DFT results

TM run on rock-salt MnN [Fm-3m], F substituting for N, 1 in 16 (remark: not the ground state; doubtful: it includes the strain energy of another functional's geometry) finished: substitution energy E_sub = -1.44 eV
r²SCAN+SOC run on GaCuPdHf [F-43m, #216], (110)-oriented surface, 4.4-Å-thick slab finished: specific surface energy = 1.61 J/m^2
GGA-PBEsol run on Al₂CoLaMg [P4/mmm, #123], Co-site Pt, site fraction 1/8 finished: density of states within about 0.4 eV of the Fermi energy = 0.442 states/eV per atom
HSE06 run on In7N6As [P1], neutral In vacancy (site 5 of 7), 28-atom cell, from the pure elements (remark: doubtful: it includes the strain energy of another functional's geometry) finished: formation energy = 3.45 eV
r²SCAN+D3(BJ) run on In2TeSe [Cm], sheet, 1 layer finished: ΔEf = -0.40 eV per atom
HSE03 run on Ti₅Se₄ [I4/m, #87], (110)-oriented surface, 13.6-Å-thick slab (remark: doubtful: it includes the strain energy of another functional's geometry) finished: specific surface energy = 0.54 J/m^2
SCAN run on Al₂InVSr₂S₈ [P-42m, #111] finished: largest local magnetic moment (spin contribution) = 1.880 Bohr magnetons
GGA-PBEsol run on Cd₄SeTe₂S [Pm, #6] finished: vt (polycrystal) = 1.577 km s⁻¹, Debye temperature from elastic wave velocities = 169.9 K
AM05 run on SnTi₂PbO₆ [Amm2, #38], neutral Sn interstitial, 30-atom supercell, referenced to the pure elements (remark: doubtful: it includes the strain energy of another functional's geometry) finished: formation energy = 5.22 eV
HISS run on ordered HfTe₁.₅Se₂.₅ [Pm, #6] finished: volume = 27.1 A^3/atom
HSE03 run on SnTiBa₂O₆ [Fm-3m, #225], O-site P, site fraction 1/24 finished: M_tot per cell = 1 Bohr magnetons, largest local magnetic moment (spin contribution) = 0.465 Bohr magnetons
GGA-PBEsol run on cadmium sulphide [R3m, #160], (11-20)-oriented surface, 8.2-Å-thick slab finished: specific surface energy = 0.40 J/m^2
PET-OMat-S (machine-learned potential) run on Zn₁₁Ca [I4₁/amd, #141], Zn-site Cd (site 1 of 3), site fraction 1/22 finished: substitution energy E_sub = 0.06 eV
MACE-MPA-0 (machine-learned potential) run on PtSrTeO₆ [P312, #149] (remark: without LO-TO splitting) finished: maximum zone-center phonon frequency (no LO-TO splitting) = 610 1/cm
rMS-RPBEl run on rhodium metal [R-3m, #166], (0001)-oriented surface, 4.4-Å-thick slab (remark: doubtful: it includes the strain energy of another functional's geometry) finished: specific surface energy = 2.10 J/m^2
GGA-PBEsol run on ordered Ta₀.₈Nb₀.₂ [I4/m, #87], (001)-oriented surface, 8.2-Å-thick slab finished: E_vac − EF = 3.82 eV